First-principles data

When N2 adsorbed on bare Ru(0001) (coverage 0.99 per nm², intact) is calculated with r²SCAN+rVV10, the shortest bond from adsorbate N to surface Ru is 1.97 Å and the largest change in N-N bond length on adsorption is 0.019 Å.